DFT results

r2SCAN meta-GGA gives RhPdPtSb in P4/nmm, no. 129 an abs. cross section per particle volume (small sphere in water, 400–700 nm) of 17 μm²/μm³ and an abs. cross section per particle volume (small sphere in water, 700–1350 nm) of 4.9 μm²/μm³.
r2SCAN meta-GGA gives Mn5S8 in C2/m an enthalpy of formation of -0.8 eV/atom.
r2SCAN meta-GGA gives CaHfRh₄Si₄ in P4/mmm, no. 123 a bare conduction-electron plasma energy Ep of 3.19 eV, a minimum unscreened plasma energy over polarizations of 2.98 eV, a lowest-energy plasmon of 19.61 eV, a Q_LSP (−ε′/ε″) at 633 nm of 0.00, an opaque-surface solar absorptance α_sol of 43 % and a luminous transmittance of a 10 nm thick film of 28 %.
HSE06 hybrid DFT gives PtH2Br4 in P-1 a calculated minimum direct band gap of 2.91 eV, a bandgap calculated with spin–orbit coupling (SOC) of 2.64 eV and a calculated SOC-corrected minimum direct gap of 2.81 eV.